Computed values

With HSE06 hybrid DFT, we obtain for Pt on Al's site in α-Al2O3 [R-3c] (charge 0, spin 1/2, about C1 symmetry, nucleus: O with 3 Al at 1.86 to 2.04 Å and 1 Pt at 2.03 Å, 2.03 Å from the atom with the most spin) a smallest-magnitude principal value of the ¹⁷O hyperfine tensor of -12.6 MHz, an oxygen-17 hyperfine interaction tensor eigenvalue with the middle absolute value of -12.6 MHz, a principal component of A(¹⁷O) with the largest absolute value of -24.6 MHz and a core-polarization contribution to the ¹⁷O isotropic hyperfine coupling constant of 2.45 MHz.
Calculations on a defect pair of a strontium-on-hafnium substitution and a fluorine-on-oxygen substitution (Sr_Hf–F_O) in monoclinic hafnium(IV) oxide [#14] (charge 0, spin 1/2, on the O site with 3 Hf at a mean 2.08 Å, about C1 symmetry, nucleus: O with 2 Hf at 2.03 to 2.10 Å, 1 O at 2.09 Å and 1 Sr at 2.37 Å, with the most spin) with HSE06 hybrid DFT (remark: this charge is never the stable one) yield a smallest-magnitude principal value of the ¹⁷O hyperfine tensor of 35.8 MHz, an oxygen-17 hyperfine interaction tensor eigenvalue with the middle absolute value of 37.5 MHz, a principal component of A(¹⁷O) with the largest absolute value of -237 MHz and a core-polarization contribution to the ¹⁷O isotropic hyperfine coupling constant of 78.3 MHz.